- Pb4RhCs2 (I4/mcm, No. 140): r2SCAN E_f -0.3 eV/atom
- EuGa2 (P6/mmm): r2SCAN E_f -0.6 eV/atom
- InPd2Dy (Fm-3m, No. 225): r2SCAN E_f -0.9 eV/atom
- iron(II) tungstate (P2/c, No. 13): PBE E_f -1.7 eV/atom [measured: formation enthalpy = -1155 kJ/mol (298 K)]
- NiRb3F6 (I4/m, No. 87): r2SCAN+U E_f -2.6 eV/atom
- wurtzite-derived Mg2SbN3 (Cmc21): r2SCAN+rVV10 E_f -0.6 eV/atom
- CoRa3O5 (R3c, No. 161): r2SCAN+U E_f -2.2 eV/atom
- Mg2MnPI3 (P3m1): r2SCAN+rVV10 E_f -1.0 eV/atom
- barium hexaboride (Pm-3m, No. 221): r2SCAN E_f -0.5 eV/atom [measured: formation enthalpy = -79.6 kcal/mol (298 K)]
- Sc4B3C4 (Cmmm, No. 65): r2SCAN E_f -0.7 eV/atom
- BiCrOS2 (Pnma): PBE E_f -0.8 eV/atom
- K4FeTe3O12 (R-3m): r2SCAN E_f -1.4 eV/atom
- RbMgPO4 (R-3): r2SCAN+rVV10 E_f -2.7 eV/atom
- PdCaH2 (P4/mmm, No. 123): r2SCANh E_f -0.6 eV/atom
- C4N2Cl8 (P-1, No. 2): r2SCAN+D4 E_f -0.1 eV/atom
- NaCuCl3 (Pnma): r2SCAN E_f -1.3 eV/atom